Mg5Ru4In (P4/mmm, #123)
functional: PET-OMat-S (machine-learned potential)
compression modulus: 71 GPa

chalcopyrite-type CuPN2
functional: DFT (r2SCAN)
compression modulus: 224 GPa

HfTiVN4 (Cmc2_1, #36)
functional: PET-OMat-S (machine-learned potential)
compression modulus: 197 GPa

Nb5In3 (Cmmm)
functional: DFT (r2SCAN)
compression modulus: 147 GPa